compound, symmetry, case, theory, result
LuScSe3, R-3, "gap: own, wavelength: 589, thickness: 500", r²SCAN with independent particles and optB88-vdW's gap, high-frequency dielectric constant ε∞ in the independent-particle approximation 8.54
O9P2Sn4, #82, -, r²SCAN with independent particles and HSE06's gap, high-frequency dielectric constant ε∞ in the independent-particle approximation 3.89; Abbe's number 15.2; polarization anisotropy of the absorption onset 0.24 eV; absorption coefficient at 589 nm 0.00 per μm